Calculated properties

Formula  Space group  Functional  Result
MoNb5Sb2  P-4m2  DFT-r2SCAN  n(Nb 4d) per atom summed over filled states 4.4; Nb 4d-band center vs. EF (occupied states) -2.26 eV; n(Mo 4d) per atom summed over filled states 5.4; Mo 4d-band center vs. EF (occupied states) -2.25 eV; n(Sb 5s) per atom summed over filled states 1.3; Sb 5s-band center vs. EF (occupied states) -10.94 eV
CuPdBaP2  I-4m2  DFT-r2SCAN  atomic volume 19 Å³ per atom